Computed values

RbNaSi2H6 (space group R-3) | DFT (r2SCAN) | volume per atom 16.6 A^3/atom
CsPF6 (space group R-3m) | r2SCAN+rVV10 | heat of formation -3.08 eV atom⁻¹; vs lab value: CsPF6 (Fm-3m): formation enthalpy -2379 kJ/mol (298 K)
Rb5AuSn4 (space group Cm) | DFT (r2SCAN) | density 3.79 g cm⁻³ | E_coh 2.34 eV atom⁻¹
CsLiIn2Br6 (space group F-43m) | DFT (r2SCAN) | density 4.46 g cm⁻³ | decomposition energy ΔEd (compound minus competing phases) 44 meV/atom | E_coh 2.82 eV atom⁻¹